Computed values

DFT (r2SCAN) gives the (110) surface of Hf2Nb3TiC6 (C2/m) (9.0 Å film) a density of states within about 0.2 eV of the Fermi level of 0.255 states/eV per atom.
DFT (PBEsol) gives a (100)-oriented surface of Al2PdTi3 (Cmmm, #65) (7.6 Å film) a density of states within about 0.2 eV of the Fermi level of 1.233 states/eV per atom.
hybrid DFT (HSE06) predicts that Zn2Ca3Si4 (C2/m, #12) has a density of states within about 0.2 eV of the Fermi level of 0.207 states/eV per atom.
DFT (r2SCAN) gives NbYSi (P4/nmm, #129) a density of states within about 0.2 eV of the Fermi level of 0.989 states/eV per atom.
DFT (LDA) gives a (100)-oriented surface of AuNb2 (P4/nmm, #129) (10.1 Å film) a density of states within about 0.2 eV of the Fermi level of 0.965 states/eV per atom.
DFT (PBEsol) predicts that Ag3Zr2 (P4/nmm, #129) has a density of states within about 0.2 eV of the Fermi level of 0.630 states/eV per atom, a shear modulus (Hill average) of 42.11 GPa, a Young's modulus (Hill average) of 113.7 GPa, an elastic constant C11 of 145.7 GPa, an elastic constant C12 of 127.3 GPa and an elastic constant C13 of 101.7 GPa.
hybrid DFT (HSE06) gives Y3Au2Zn (P4/mmm) a density of states within about 0.2 eV of the Fermi level of 0.521 states/eV per atom.
DFT (PBEsol) predicts that a (110)-oriented surface of Pd3RuSc4 (P4/mmm, #123) (4.5 Å film) (remark: doubtful) has a density of states within about 0.2 eV of the Fermi level of 0.755 states/eV per atom.